## Sc3Sb2Se in Immm
HSE06 results
ΔHf: -1.35 eV atom⁻¹

## Co3IrGeSi3 in R3
r2SCAN+rVV10 results
ΔHf: -0.40 eV atom⁻¹

## PbGe8C in R3m
HSE06 results
ΔHf: 0.42 eV atom⁻¹

## CoPdSi2 in Pmc21, no. 26
r2SCAN+rVV10 results
ΔHf: -0.49 eV atom⁻¹

## Zr4C2SSe in P-6m2
HSE06 results
ΔHf: -1.48 eV atom⁻¹

## In3GaAs4 in Pmm2
LDA results
remark: doubtful: it includes the strain energy of another functional's geometry
ΔHf: -0.21 eV atom⁻¹

## TaIrGe in P-6m2
optB88-vdW results
ΔHf: -0.38 eV atom⁻¹

## KRbHgTe in F-43m, no. 216
PBEsol results
ΔHf: -0.72 eV atom⁻¹

## Ta2CrMn2Co in C2/m, no. 12
SevenNet-0 (machine-learned potential) results
ΔHf: -0.23 eV atom⁻¹

## HfNiAs in P63/mmc, no. 194
MS-PBEl results
ΔHf: -0.82 eV atom⁻¹

## La3Tl3Se2STe3 in Cm, no. 8
optB88-vdW results
ΔHf: -1.42 eV atom⁻¹

## B6N2P2SbAs in P1, no. 1
r2SCAN+SOC results
remark: doubtful: it includes the strain energy of another functional's geometry
ΔHf: -0.17 eV atom⁻¹